Calculations on AlGa5Ni8Pd2 [I4/mmm, #139] with PET-OMat-S (machine-learned potential) yield an isotropic aggregate VS of 2.607 km/s and an elastic-constant Debye temperature TD of 375.7 K. With DFT-r2SCAN, we obtain for CdMgY2Zn3 [Cm, #8] an isotropic aggregate VS of 2.428 km/s and an elastic-constant Debye temperature TD of 292.1 K.